An O atom (bonded to 3 Ga; 2.55 Å from the defect) (the higher in shift of 2 such) at an O vacancy holding one H (charge -1; as H on metal; the missing O was bonded to 3 Ga; nearest metals Ga at 1.6 Å, Ga at 1.9 Å, Ga at 2.4 Å, Ga at 3.2 Å and Ga at 3.5 Å) in amorphous Ga2O3 was studied in DFT (r2SCAN) (remark: not checked against measurements; a learned potential made the glass; metals trap two of the electrons, and in HSE06 such forms are almost never as stable as charge +1; without the cell's charged background, about 0.2 eV higher per unit of positive charge; with the core hole its sign may differ), where its initial-state O 1s core-level shift (CLS) from the mean O binding energy in the defect-free film equals 0.25 eV and its initial-state O 1s core-level shift (CLS) from the same atom's binding energy in the pristine structure equals 0.07 eV.

An O atom (bonded to 2 Ga and 1 Zn; 3.13 Å from the defect) at an O vacancy (charge 0; the missing O was bonded to 2 Ga and 1 Zn; nearest metals Ga at 1.6 Å, Ga at 1.7 Å, Zn at 2.6 Å, Ga at 3.3 Å and Zn at 3.5 Å) in low-density amorphous InGaZnO4 (5.24 g/cm³) was studied in DFT (r2SCAN) (remark: not checked against measurements; a learned potential made the glass; with the core hole its sign may differ), where its initial-state O 1s core-level shift (CLS) from the mean O binding energy in the defect-free film equals 1.07 eV and its initial-state O 1s core-level shift (CLS) from the same atom's binding energy in the pristine structure equals 0.36 eV.

An O atom (neighbours Zn at 1.99 Å (which has 4 O), In at 2.07 Å (4 O), In at 2.10 Å (6 O), Zn at 2.47 Å (4 O); 2.62 Å from the defect) at interstitial H (charge -1; as H on metal; nearest metals Zn at 1.7 Å, In at 2.0 Å, Zn at 2.4 Å, Ga at 3.2 Å and In at 3.2 Å) in amorphous In-Ga-Zn oxide (In:Ga:Zn = 4:2:3) was studied in DFT (r2SCAN) (remark: not checked against measurements; a learned potential made the glass; usually not the lowest form at this charge; without the cell's charged background, about 0.2 eV higher per unit of positive charge; with the core hole its sign may differ), where its initial-state O 1s core-level shift (CLS) from the mean O binding energy in the defect-free film equals -0.32 eV and its initial-state O 1s core-level shift (CLS) from the same atom's binding energy in the pristine structure equals -0.63 eV.

Within DFT (r2SCAN), an O atom (of a hydroxyl; neighbours Ga at 1.85 Å (which has 4 O), In at 2.11 Å (6 O); H at 1.003 Å; 1.0 Å from the defect) at interstitial H (charge +1; as a hydroxyl; nearest metals Ga at 2.5 Å, Ga at 2.5 Å, In at 2.6 Å, Ga at 2.9 Å and Ga at 3.3 Å) in amorphous 1:2:1 indium-gallium-zinc oxide (remark: not checked against measurements; a learned potential made the glass; without the cell's charged background, about 0.2 eV higher per unit of positive charge; with the core hole its sign may differ) is found to have an initial-state O 1s core-level shift (CLS) from the mean O binding energy in the defect-free film of 0.34 eV and an initial-state O 1s core-level shift (CLS) from the same atom's binding energy in the pristine structure of 0.77 eV.

An O atom (neighbours Zn at 1.99 Å (which has 3 O), In at 2.07 Å (6 O), In at 2.19 Å (6 O), In at 2.47 Å (7 O); 2.87 Å from the defect) at interstitial H (charge -1; as H on metal; nearest metals Zn at 1.6 Å, Zn at 1.7 Å, In at 2.6 Å, In at 2.7 Å and In at 3.5 Å) in amorphous 3:1:1 indium-gallium-zinc oxide was studied in DFT (r2SCAN) (remark: not checked against measurements; a learned potential made the glass; usually not the lowest form at this charge; includes a lasting rearrangement of the glass; without the cell's charged background, about 0.2 eV higher per unit of positive charge; with the core hole its sign may differ), where its initial-state O 1s core-level shift (CLS) from the mean O binding energy in the defect-free film equals -0.48 eV and its initial-state O 1s core-level shift (CLS) from the same atom's binding energy in the pristine structure equals -0.29 eV.

An O atom (bonded to 2 In and 2 Ga; 2.99 Å from the defect) at an O vacancy holding one H (charge +1; as H on metal; the missing O was bonded to 2 In and 2 Ga; nearest metals In at 2.2 Å, Ga at 2.4 Å, Ga at 2.4 Å, In at 2.8 Å and Ga at 3.4 Å) in amorphous In-Ga mixed oxide with a molar In-to-Ga ratio of 1:1 was studied in DFT (r2SCAN) (remark: not checked against measurements; a learned potential made the glass; without the cell's charged background, about 0.2 eV higher per unit of positive charge; with the core hole its sign may differ), where its initial-state O 1s core-level shift (CLS) from the mean O binding energy in the defect-free film equals 0.17 eV and its initial-state O 1s core-level shift (CLS) from the same atom's binding energy in the pristine structure equals -0.05 eV.

Within DFT (r2SCAN), an O atom (bonded to 1 In, 1 Ga and 1 Zn; 3.73 Å from the defect) at interstitial H (charge -1; as a hydroxyl; nearest metals Zn at 2.6 Å, In at 2.6 Å, In at 2.7 Å, Ga at 3.0 Å and Ga at 3.1 Å) in amorphous In-Ga-Zn oxide (In:Ga:Zn = 1:3:2) (remark: not checked against measurements; a learned potential made the glass; metals trap two of the electrons, and in HSE06 such forms are almost never as stable as charge +1; without the cell's charged background, about 0.2 eV higher per unit of positive charge; with the core hole its sign may differ) is found to have an initial-state O 1s core-level shift (CLS) from the mean O binding energy in the defect-free film of 0.00 eV and an initial-state O 1s core-level shift (CLS) from the same atom's binding energy in the pristine structure of -0.14 eV.

An O atom (bonded to 3 In and 1 Zn; 3.49 Å from the defect) (the higher in shift of 2 such) at an O vacancy (charge 0; the missing O was bonded to 1 In and 3 Zn; nearest metals Zn at 1.5 Å, Zn at 1.7 Å, Zn at 1.7 Å, Zn at 2.7 Å and In at 3.0 Å) in amorphous In-Zn mixed oxide with a molar In-to-Zn ratio of 1:1 was studied in DFT (r2SCAN) (remark: not checked against measurements; a learned potential made the glass; it may ionize in a larger cell; includes a lasting rearrangement of the glass; with the core hole its sign may differ), where its initial-state O 1s core-level shift (CLS) from the mean O binding energy in the defect-free film equals -0.17 eV and its initial-state O 1s core-level shift (CLS) from the same atom's binding energy in the pristine structure equals 0.10 eV.

Within DFT (r2SCAN), an O atom (bonded to 3 In and 1 Zn; 3.01 Å from the defect) at interstitial H (charge -1; as H on metal; nearest metals In at 1.8 Å, In at 2.1 Å, In at 2.7 Å, Zn at 3.1 Å and Zn at 3.4 Å) in amorphous In-Zn oxide (In:Zn = 2:1) (remark: not checked against measurements; a learned potential made the glass; usually not the lowest form at this charge; without the cell's charged background, about 0.2 eV higher per unit of positive charge; with the core hole its sign may differ) is found to have an initial-state O 1s core-level shift (CLS) from the mean O binding energy in the defect-free film of 0.51 eV and an initial-state O 1s core-level shift (CLS) from the same atom's binding energy in the pristine structure of 0.27 eV.

An O atom (bonded to 3 In; to 3 In and 1 Zn without the defect; 3.37 Å from the defect) at an O vacancy holding one H (charge -1; as H on metal; the missing O was bonded to 1 In, 2 Ga and 1 Zn; nearest metals Ga at 1.3 Å, In at 1.7 Å, Zn at 2.7 Å, Ga at 3.1 Å and Zn at 3.3 Å) in amorphous 2:1:3 indium-gallium-zinc oxide was studied in DFT (r2SCAN) (remark: not checked against measurements; a learned potential made the glass; metals trap two of the electrons, and in HSE06 such forms are almost never as stable as charge +1; without the cell's charged background, about 0.2 eV higher per unit of positive charge; with the core hole its sign may differ), where its initial-state O 1s core-level shift (CLS) from the mean O binding energy in the defect-free film equals -0.28 eV and its initial-state O 1s core-level shift (CLS) from the same atom's binding energy in the pristine structure equals -0.15 eV.

Within DFT (r2SCAN), an O atom (bonded to 2 In, 1 Ga and 1 Zn; 3.06 Å from the defect) at interstitial H (charge -1; as H on metal; nearest metals Zn at 1.6 Å, Zn at 1.8 Å, In at 2.9 Å, Zn at 3.0 Å and In at 3.3 Å) in amorphous In-Ga-Zn oxide (In:Ga:Zn = 1:1:4) (remark: not checked against measurements; a learned potential made the glass; usually not the lowest form at this charge; without the cell's charged background, about 0.2 eV higher per unit of positive charge; with the core hole its sign may differ) is found to have an initial-state O 1s core-level shift (CLS) from the mean O binding energy in the defect-free film of 0.26 eV and an initial-state O 1s core-level shift (CLS) from the same atom's binding energy in the pristine structure of -0.23 eV.

Within DFT (r2SCAN), an O atom (neighbours Ga at 1.90 Å (which has 3 O), Ga at 1.93 Å (5 O), In at 2.32 Å (3 O), In at 2.33 Å (5 O); 2.24 Å from the defect) at an O vacancy holding one H (charge -1; as H on metal; the missing O was bonded to 2 In and 1 Ga; nearest metals Ga at 1.8 Å, In at 2.2 Å, In at 2.2 Å, Ga at 3.4 Å and In at 3.5 Å) in amorphous In-Ga-Zn oxide (In:Ga:Zn = 2:3:1) (remark: not checked against measurements; a learned potential made the glass; it may ionize in a larger cell; metals trap two of the electrons, and in HSE06 such forms are almost never as stable as charge +1; includes a lasting rearrangement of the glass; without the cell's charged background, about 0.2 eV higher per unit of positive charge; with the core hole its sign may differ) is found to have an initial-state O 1s core-level shift (CLS) from the mean O binding energy in the defect-free film of 0.78 eV and an initial-state O 1s core-level shift (CLS) from the same atom's binding energy in the pristine structure of 0.79 eV.

An O atom (bonded to 2 In and 1 Zn; 3.01 Å from the defect) at an O vacancy holding two H (charge +2; as one H on metal and a hydroxyl; the missing O was bonded to 2 In, 1 Ga and 1 Zn; nearest metals In at 2.0 Å, In at 2.2 Å, Ga at 2.2 Å, Zn at 2.9 Å and Ga at 3.4 Å) in amorphous 3:1:2 indium-gallium-zinc oxide was studied in DFT (r2SCAN) (remark: not checked against measurements; a learned potential made the glass; without the cell's charged background, about 0.2 eV higher per unit of positive charge; with the core hole its sign may differ), where its initial-state O 1s core-level shift (CLS) from the mean O binding energy in the defect-free film equals -0.44 eV and its initial-state O 1s core-level shift (CLS) from the same atom's binding energy in the pristine structure equals 0.23 eV.

Within DFT (r2SCAN), an O atom (bonded to 3 In and 1 Ga; 2.98 Å from the defect) at an O vacancy (charge 0; the missing O was bonded to 1 In and 2 Ga; nearest metals Ga at 1.6 Å, Ga at 1.9 Å, In at 2.0 Å, Ga at 3.2 Å and In at 3.2 Å) in amorphous In-Ga mixed oxide with a molar In-to-Ga ratio of 3:1 (remark: not checked against measurements; a learned potential made the glass; with the core hole its sign may differ) is found to have an initial-state O 1s core-level shift (CLS) from the mean O binding energy in the defect-free film of -0.14 eV and an initial-state O 1s core-level shift (CLS) from the same atom's binding energy in the pristine structure of 0.12 eV.

Within DFT (r2SCAN), an O atom (bonded to 1 In and 2 Ga; 3.90 Å from the defect) at interstitial H (charge +1; as a hydroxyl; nearest metals Zn at 2.4 Å, In at 2.7 Å, Ga at 2.8 Å, In at 2.8 Å and Zn at 3.0 Å) in amorphous 5:1:3 indium-gallium-zinc oxide (remark: not checked against measurements; a learned potential made the glass; without the cell's charged background, about 0.2 eV higher per unit of positive charge; with the core hole its sign may differ) is found to have an initial-state O 1s core-level shift (CLS) from the mean O binding energy in the defect-free film of 0.47 eV and an initial-state O 1s core-level shift (CLS) from the same atom's binding energy in the pristine structure of -0.06 eV.

Within DFT (r2SCAN), an O atom (bonded to 1 In and 3 Zn; 3.58 Å from the defect) at an O vacancy (charge +2; the missing O was bonded to 4 Zn; nearest metals Zn at 2.4 Å, Zn at 2.5 Å, Zn at 2.5 Å, Zn at 2.6 Å and Zn at 2.8 Å) in amorphous In-Zn mixed oxide with a molar In-to-Zn ratio of 1:3 (remark: not checked against measurements; a learned potential made the glass; without the cell's charged background, about 0.2 eV higher per unit of positive charge; with the core hole its sign may differ) is found to have an initial-state O 1s core-level shift (CLS) from the mean O binding energy in the defect-free film of 0.06 eV and an initial-state O 1s core-level shift (CLS) from the same atom's binding energy in the pristine structure of 0.29 eV.